DFT results

(010) Ga2InBAs4 surface [#8], film thickness 5.9 Å; DFT-r2SCAN; ionization potential: 5.22 eV
SnPd5 [#65], V_Pd^0 (site 3 of 3), 36-atom cell, Pd-rich growth conditions; rev-vdW-DF2 (remark: doubtful: it includes the strain energy of another functional's geometry); ΔEf: 1.08 eV
Ga4Se3S [#8]; rVV10; bulk modulus B: 32 GPa
(010) In2HgCu2S5 surface [#8], film thickness 7.9 Å; DFT-r2SCAN; surface energy γ: 0.46 J/m²